Simulation summary

formula & symmetry & case & theory & surface energy σ [J/m²] \\
\hline
F$_6$SrZn$_2$ (10$\bar{1}$0) & P$\bar{3}$1m & terminated by a half-occupied layer of SrF$_2$, with Zn beneath & r²SCAN & 0.7 \\